Computed values

MgTe, film, in (10-10) orientation,, about 12 Å thick, with S for the outermost Te by LAK => electron affinity 2.9 eV
BiSb3Se4Te2, neutral Se vacancy (site 2 of 4) in a sheet, 20-atom cell by GGA-PBEsol => electron affinity 4.6 eV